Sc2Cu3 (space group Fdd2, #43) by r²SCAN => C44 21.6 GPa, C55 23.8 GPa, C66 36.3 GPa
AgScCr2O8·2H2O (space group P-1, #2) by r²SCAN => C45 2.1 GPa, C46 1.1 GPa, C56 4.3 GPa
ErRhGa (space group Pnma, #62) by r²SCAN => C44 59.6 GPa, C55 35.7 GPa, C66 16.5 GPa
MgZnSi2As4 (space group I-4) by r²SCAN => C11 110 GPa, C12 49.5 GPa, C13 55.1 GPa, C33 98.7 GPa, C44 52.6 GPa, C66 47.3 GPa
TiTa2Mo (space group Immm) by r²SCAN => C44 78.7 GPa, C55 87.8 GPa, C66 51.4 GPa
MgRuGa (space group Cmcm, #63) by r²SCAN => C11 249 GPa, C12 36.9 GPa, C13 29.6 GPa, C22 68.0 GPa, C23 51.2 GPa, C33 228 GPa
La2PdCu2 (space group C2/m, #12) by r²SCAN => C11 80.6 GPa, C12 55.2 GPa, C13 49.2 GPa, C22 88.1 GPa, C23 54.0 GPa, C33 79.3 GPa
Y3CuSi3 (space group C2/m, #12) by r²SCAN => C46 3.9 GPa